r2SCAN+rVV10 predicts that (benzene)(1,3-cyclohexadiene)ruthenium adsorbed on amorphous SiO2 with 2.1 OSiMe3 and 2.1 OH per nm² (adsorbed as the whole molecule, 0.69 per square nanometre) (remark: one small patch, and a learned potential made the glass; the surface is metastable, as it has a lower form) has a deformation energy of the surface of 0.10 eV, a deformation energy of the adsorbate of 0.01 eV, an interaction energy of the deformed adsorbate and surface of -0.88 eV and a nonlocal dispersion term of the adsorption energy of -0.59 eV.